Q: What does B3LYP-D4/C-PCM with no outer waters give for the monocation [Ce(C4H5NO4)(H2O)6]⁺ in water solution (tricapped trigonal prismatic, doublet, ligand bound by 1 amine N and 2 carboxyl O; ligand, in any protonation state: iminodiacetate) (remark: a structure keeps a stray imaginary mode)?
A: The harmonic frequency of the highest-energy normal mode is 3846 1/cm.

Q: What does B3LYP-D4/C-PCM with no outer waters give for the [Sn(C3H4N2)2(H2O)2]²⁺ complex in water (distorted seesaw, singlet, ligand bound by 2 ring N, protonated at ring N ×2; ligand, in any protonation state: imidazole)?
A: The harmonic frequency of the highest-energy normal mode is 3823 1/cm.